compound & system & method & remark & result \\
\hline
amorphous form of InGaZnO₄ & In atom (bonded to 5 O at 2.07 to 2.37 Å), quenched structure 3, no defects & HSE06 on r²SCAN geometries & such values missed their lab check, which had only other elements; a learned potential made the glass & quadrupole coupling C_Q of ¹¹⁵In 166 MHz \\
amorphous form of In₂O₃ & In atom (bonded to 6 O; 2.79 Å from the defect) at interstitial H (charge +1; as a hydroxyl; nearest metals In at 2.4 Å, In at 2.4 Å, In at 2.8 Å, In at 2.9 Å and In at 3.3 Å) & HSE06 on r²SCAN geometries & such values missed their lab check, which had only other elements; a learned potential made the glass & quadrupole coupling C_Q of ¹¹⁵In -142 MHz \\
non-crystalline In–Ga–Zn oxide with [In]:[Ga]:[Zn] = 1:3:6 & In atom (bonded to 5 O; to 6 O without the defect; 3.67 Å from the defect) at an O vacancy holding two H (charge 0; as two H on metals; the missing O was bonded to 1 In, 1 Ga and 2 Zn; nearest metals Ga at 1.8 Å, Zn at 1.8 Å, Zn at 2.5 Å, In at 2.9 Å and Zn at 3.5 Å) & HSE06 on r²SCAN geometries & such values missed their lab check, which had only other elements; a learned potential made the glass; includes a lasting rearrangement of the glass & quadrupole coupling C_Q of ¹¹⁵In 267 MHz \\
non-crystalline In–Ga–Zn oxide with [In]:[Ga]:[Zn] = 10:1:1 & In atom (bonded to 6 O at 2.11 to 2.31 Å), quenched structure 1, no defects & DFT-r2SCAN & such values missed their lab check, which had only other elements; a learned potential made the glass; the sign means little, as η is near 1 & quadrupole coupling C_Q of ¹¹⁵In -121 MHz; field-gradient asymmetry η 0.98 \\
non-crystalline In–Ga–Zn oxide with [In]:[Ga]:[Zn] = 2:1:1 & In atom (bonded to 5 O; to 6 O without the defect; 2.43 Å from the defect) at an O vacancy holding two H (charge +2; as one H on metal and a hydroxyl; the missing O was bonded to 4 In; nearest metals In at 2.0 Å, In at 2.3 Å, In at 2.4 Å, In at 2.7 Å and In at 3.6 Å) & LAK on r²SCAN geometries & such values missed their lab check, which had only other elements; a learned potential made the glass & quadrupole coupling C_Q of ¹¹⁵In 347 MHz \\
amorphous In-Ga-Zn oxide (In:Ga:Zn = 3:1:2) & In atom (bonded to 5 O; 3.92 Å from the defect) at an O vacancy holding one H (charge +1; as H on metal; the missing O was bonded to 3 In; nearest metals In at 2.0 Å, In at 2.0 Å, In at 2.2 Å, Ga at 3.5 Å and Zn at 3.7 Å) & DFT-r2SCAN & such values missed their lab check, which had only other elements; a learned potential made the glass & quadrupole coupling C_Q of ¹¹⁵In 206 MHz; field-gradient asymmetry η 0.11 \\
non-crystalline In–Ga–Zn oxide with [In]:[Ga]:[Zn] = 4:2:3 & In atom (bonded to 6 O at 2.08 to 2.37 Å), quenched structure 3, no defects & r²SCAN with semicore states & such values missed their lab check, which had only other elements; a learned potential made the glass & quadrupole coupling C_Q of ¹¹⁵In -203 MHz \\
non-crystalline In–Ga–Zn oxide with [In]:[Ga]:[Zn] = 5:1:3 & In atom (bonded to 5 O; 3.34 Å from the defect) at an O vacancy (charge +2; the missing O was bonded to 3 In and 1 Zn; nearest metals Zn at 2.1 Å, In at 2.5 Å, In at 2.8 Å, In at 2.9 Å and Zn at 3.2 Å) & LAK on r²SCAN geometries & such values missed their lab check, which had only other elements; a learned potential made the glass; includes a lasting rearrangement of the glass & quadrupole coupling C_Q of ¹¹⁵In 55 MHz \\